{"compound": "amorphous InGaZnO4 of low density (5.53 g/cm³)", "system": "O atom (neighbours Ga at 1.78 Å (which has 4 O), In at 1.98 Å (4 O); 3.89 Å from the defect) at an O vacancy (charge +2; the missing O was bonded to 3 In and 1 Zn; nearest metals In at 2.2 Å, In at 2.4 Å, In at 2.8 Å, In at 3.3 Å and Zn at 3.5 Å), 1 eV broadening, energy scale calibrated to ZnO's measured peak", "method": "r2SCAN with half a core hole", "remark": "not checked against measurements; a learned potential made the glass; includes a lasting rearrangement of the glass", "O K-edge absorption intensity at the top of peak 1 of 2 (as a cross section) [Mb]": 1.10, "oxygen K-edge photoabsorption cross section at peak 2 of 2 [Mb]": 0.54}